DFT results

Calculations on 2H-MoTe$_2$ (P63/mmc) with a substitutional Hf_Mo density of 5.4×10²⁰ cm⁻³ (4.17% of the Mo sublattice) (no SOC, bulk layered, periodic neutral dopants at the undoped r2SCAN+rVV10 lattice constants, mm2 site) with r2SCAN on r2SCAN+rVV10 geometries (remark: not checked against measurements; another form is close in energy, and other methods may prefer it; its carriers are neither clearly free nor bound; the valence band edge is ill-defined) yield a doping-induced shift of the lowest level of the split valence band edge (minority spin) of -0.316 eV, a spectral weight of the lowest-lying minority-spin level derived from the valence-band edge of 15 %, a shift of the second-lowest minority-spin VBM-derived level upon doping of 0.019 eV, a minority-spin spectral weight of the second-lowest level of the split valence band edge of 28 %, a doping shift of the third-lowest component of the split valence band edge, minority spin of 0.233 eV and a percentage spectral weight of the third-lowest split VBM level, minority spin of 48 %.

With LAK on r2SCAN geometries, we obtain for anatase TiO$_2$:Si (I41/amd) with Si_Ti on 3.12% of Ti sites, 9.1×10²⁰ cm⁻³ (neutral dopants arranged periodically, fixed undoped r2SCAN cell, without spin-orbit interaction) (remark: not checked against measurements) an E$_v$(doped) − E$_v$(undoped) for the lowest sublevel of the split edge of -0.049 eV, a spectral weight carried by the lowest component of the split valence band maximum of 47 %, a doping-induced shift of the second-lowest VBM-derived level of 0.109 eV and a spectral weight in the next-to-lowest level arising from valence band edge splitting of 48 %.

Calculations on c-BN:Cd (F-43m) with Cd_B on 1.56% of B sites, 1.3×10²¹ cm⁻³ (neutral dopants arranged periodically, fixed undoped r2SCAN cell, without spin-orbit interaction) with HSE06 on r2SCAN geometries (remark: not checked against measurements; the valence band edge is ill-defined) yield a doping-induced energy shift of the lowest VBM sublevel, majority spin of -0.253 eV, a spectral weight of the lowest majority-spin VBM-derived level of 64 %, a doping-induced valence-band-edge shift ΔE$_v$ for the second-lowest split component (majority spin) of 0.455 eV and a spectral weight of the 2nd-lowest sublevel of the split VB edge for majority spin of 31 %.

With LAK on r2SCAN+rVV10 geometries, we obtain for 2H-WSe2 (P63/mmc) with Hf on 4.17% of the W sites (6.7×10²⁰ cm⁻³) (bulk layered crystal, periodic array of neutral dopants, at the undoped r2SCAN+rVV10 lattice, no spin-orbit coupling) (remark: not checked against measurements) an E$_v$(doped) − E$_v$(undoped) for the lowest sublevel of the split edge of -0.562 eV, a spectral weight carried by the lowest component of the split valence band maximum of 12 %, a doping-induced shift of the second-lowest VBM-derived level of 0.142 eV and a spectral weight in the next-to-lowest level arising from valence band edge splitting of 86 %.